r2SCAN meta-GGA gives La12MgCo6 (Im-3) a field gradient Vzz (La) of -8.49 ×10²¹ V/m², a field gradient's asymmetry (La) of 0.35, a quadrupole coupling size (La) of 42.3 MHz, a highest NQR line (La) of 8.94 MHz, a field gradient Vzz (Mg) of 0.03 ×10²¹ V/m² and a field gradient Vzz (Co) of -3.64 ×10²¹ V/m². r2SCAN meta-GGA gives triclinic Mg4In7Sn (P-1) a states at the Fermi level of 0.38 per eV per atom. r2SCAN+U gives triclinic SrMgMn(PO4)2 (P-1) an elastic constant (C44) of 54.4 GPa, an elastic constant (C55) of 35.5 GPa, an elastic constant (C66) of 51.0 GPa, an elastic constant (C14) of 11.8 GPa, an elastic constant (C15) of 21.5 GPa and an elastic constant (C16) of 5.8 GPa. r2SCAN meta-GGA gives tetragonal Fe2MnAl (P4mm) a permittivity at 633 nm (ε1) of 0.22 and a permittivity at 633 nm (ε2) of 21. r2SCAN meta-GGA gives trigonal Hf2TiRh3 (P-3m1) a unscreened plasma energy of free electrons of 6.01 eV, a least unscreened plasma energy over polarisations of 5.93 eV, a lowest plasmon of 12.12 eV, a plasmonic quality −ε1/ε2 at 633 nm of 0.18, a sunlight absorbed by an opaque piece of 41 % and a daylight through a 10 nm film of 48 %. r2SCAN + spin-orbit coupling gives orthorhombic NbI2F2 (Immm) a valence spin splitting of 0.00 meV, a valence spin splitting coefficient α of 0.00 eV Å, a conduction spin splitting of 0.00 meV and a conduction spin splitting coefficient α of 0.00 eV Å. r2SCAN+rVV10 predicts that monoclinic CsZnCrTe3 (P2_1/m) has a net magnetic moment of 0.50 μB/atom. r2SCAN+rVV10 predicts that orthorhombic Cs2CeAsS3Cl2 (Pnma) has a formation energy of -1.76 eV/atom. r2SCAN meta-GGA predicts that monoclinic Ba3Ir2Ga (P2_1/c) has a volume of 32.3 Å³/atom. r2SCAN meta-GGA gives cubic EuRu4Sb12 (Im-3) a states at the Fermi level of 0.57 per eV per atom. r2SCAN meta-GGA gives cubic HgCr2S4 (Fd-3m) an elastic constant (C11) of 118 GPa, an elastic constant (C12) of 73.6 GPa and an elastic constant (C44) of 45.1 GPa. r2SCAN meta-GGA gives rhombohedral Y3Cu8In (R3m) an absorption of a small sphere in water (400 to 700 nm) of 17 μm²/μm³ and an absorption of a small sphere in water (700 to 1350 nm) of 5.1 μm²/μm³. r2SCAN+rVV10 predicts that rhombohedral KBe2ScCl8 (R-3) has an electron density of states mass of 15 m_e, an effective density of conduction states at 300 K of 1.4e+21 per cm³, a distance to the next conduction band of 0.00 eV, a hole mass of 5.1 m_e, a hole density of states mass of 9.4 m_e and an effective density of valence states at 300 K of 7.2e+20 per cm³. r2SCAN meta-GGA predicts that cubic Ca3Ni4Ga4 (I-43m) has a states at the Fermi level per eV per atom of its element (Ca 3d) of 0.25, a states at the Fermi level per eV per atom of its element (Ni 3d) of 0.37, a states at the Fermi level per eV per atom of its element (Ga 4s) of 0.051 and a states at the Fermi level per eV per atom of its element (Ga 4p) of 0.37. r2SCAN+rVV10 predicts that MnAuInTe3 (Pnma) has a states at Fermi level with spin-orbit coupling of 0.28 per eV per atom. r2SCAN+rVV10 gives orthorhombic FrYCdS3 (Cmcm) a volume of 28.9 Å³/atom. r2SCAN meta-GGA predicts that tetragonal BaTi2P2O (P4/mmm) has a mean Bader basin volume (Ba) of 26.4 Å³, a mean Bader basin volume (Ti) of 9.5 Å³, a mean Bader basin volume (P) of 28.5 Å³ and a mean Bader basin volume (O) of 11.9 Å³. r2SCAN + spin-orbit coupling gives monoclinic K3Sr2PaO6 (C2/m) a valence spin splitting of 0.00 meV, a valence spin splitting coefficient α of 0.00 eV Å, a conduction spin splitting of 0.00 meV and a conduction spin splitting coefficient α of 0.00 eV Å. r2SCAN+rVV10 predicts that triclinic C28H32CdN2O4P2S4 (P-1) has an electrons per atom (filled shells, C 2p) of 2.8, a band centre from the valence band top (filled shells, C 2p) of -5.40 eV, an electrons per atom (filled shells, P 3p) of 1.7, a band centre from the valence band top (filled shells, P 3p) of -5.41 eV, an electrons per atom (filled shells, O 2p) of 4.4 and a band centre from the valence band top (filled shells, O 2p) of -5.00 eV. r2SCAN+rVV10 shifted to the HSE06 gap predicts that cubic RbAt (Fm-3m) has a refractive index at long wavelengths of 1.78, an electronic permittivity of 3.17, a refractive index at 589 nm of 1.83, a Abbe number of 20, an onset of direct absorption at 1 per μm of 3.97 eV and a calculated onset above band gap of 0.01 eV. r2SCAN+rVV10 gives monoclinic K2Hg2CdTe4 (C2/m) a field gradient Vzz (K) of -0.194 ×10²¹ V/m², a field gradient's asymmetry (K) of 0.54, a quadrupole coupling size (K) of 0.283 MHz, a highest NQR line (K) of 0.148 MHz, a field gradient Vzz (Cd) of 17.2 ×10²¹ V/m² and a field gradient's asymmetry (Cd) of 0.08. r2SCAN+rVV10 predicts that monoclinic RbNbOI4 (C2) has a formation energy of -1.34 eV/atom. r2SCAN+U gives monoclinic CsCrP2O7 (P2_1/c) a distance to the next valence band of its spin of 0.00 eV. r2SCAN meta-GGA gives rhombohedral Ca2Au17 (R-3m) a plasma frequency of 4.52 eV, a rms Fermi velocity of 8.03 ×10⁵ m/s, a resistivity times mean free path of 20.7 ×10⁻¹⁶ Ω m², a lowest plasma frequency of 3.73 eV, a highest plasma frequency of 5.77 eV and a resistivity times mean free path along best axis of 14.1 ×10⁻¹⁶ Ω m². r2SCAN + spin-orbit coupling predicts that Rb2AgBrF8 (Immm) has a valence spin splitting of 0.00 meV, a valence spin splitting coefficient α of 0.00 eV Å, a conduction spin splitting of 0.00 meV and a conduction spin splitting coefficient α of 0.00 eV Å. r2SCAN+rVV10 predicts that monoclinic Ba5YTe6 (C2/m) has a resistivity times mean free path along worst axis of 65.9 ×10⁻¹⁶ Ω m². r2SCAN meta-GGA predicts that orthorhombic Zr3Pt4Si4 (Immm) has a colour CIELAB (L*) of 74, a colour CIELAB (a*) of 1, a colour CIELAB (b*) of -1 and a colour CIELAB (C*) of 1. r2SCAN+U predicts that monoclinic TmFe2O4 (C2/m) has a largest spin moment within a sphere without 4f moments of 3.63 μB. r2SCAN meta-GGA gives hexagonal Ti4SiPN2 (P-6m2) a shear modulus of 119 GPa, a Young's modulus of 297 GPa, a Poisson ratio of 0.25, a density of 4.72 g/cm³, a hydrostatic bulk modulus of 192 GPa and a universal anisotropy index of 0.49. r2SCAN meta-GGA predicts that monoclinic (H3O)Zr2(PO4)3 (C2) has an electrons per atom (filled shells, Zr 4d) of 1.7, a band centre from the valence band top (filled shells, Zr 4d) of -3.90 eV, an electrons per atom (filled shells, H 1s) of 0.4, a band centre from the valence band top (filled shells, H 1s) of -8.69 eV, an electrons per atom (filled shells, P 3p) of 1.0 and a band centre from the valence band top (filled shells, P 3p) of -5.03 eV. r2SCAN meta-GGA predicts that Rh6Ga5Sn (Cmmm) has an interband ε2 (3 eV) of 12 and an interband ε2 (5 eV) of 5.1. r2SCAN+rVV10 shifted to the HSE06 gap gives CsKSe (Pnma) a refractive index at long wavelengths of 1.94, an electronic permittivity of 3.77, a refractive index at 589 nm of 2.04, a birefringence at long wavelengths of 0.013, a birefringence at 589 nm of 0.020 and a Abbe number of 13.